[rev-vdW-DF2] Ge-doped stepped Rh(211) (one dopant atom on the Rh site 4.5 Å below the surface): perpendicular height of germanium measured from the outermost atoms of the clean surface = -4.56 Å, displacement Δr of Ge from its nominal lattice site = 0.01 Å, nearest-neighbor Ge–Rh distance = 2.67 Å, q_Bader(Ge) = 0.48 e, maximum atomic displacement d_max in the host = 0.03 Å